Computed values

## luberoite (Pt5Se4)
r2SCAN results
electronic density of states near the Fermi level (within about 0.4 eV): 0.307 states/eV per atom

## Ni3Fe3Mn2 in P4mm
PBEsol results
remark: doubtful
length of lattice vector a: 3.483 angstrom
lattice constant c: 6.992 angstrom

## Hf2Te3 in R-3, (11-20) surface, 10.3 Å film
r2SCAN results
average distance from each atom to its closest neighbor: 2.817 angstrom
film thickness (nucleus to nucleus): 10.23 angstrom
shortest interatomic contact: 2.733 angstrom

## Rh6NiPt in Cmmm
r2SCAN results
ΔH_f: 0.00 eV per atom